First-principles data

We ran RPBE against the same mixture relaxed again on Cs8Pt (I4/m) (compare: mixture) and found that its RPBE reaction energy for formation from the competing phases is 78 meV atom⁻¹.

We ran r2SCAN on Zn16Zr15TiN32 (P1) and found that its d_h is 62.7 pC/N, its max. piezoelectric shear coefficient d_shear is 221.6 pC/N and its maximum thickness-shear electromechanical coupling coefficient k² is 59.7 %.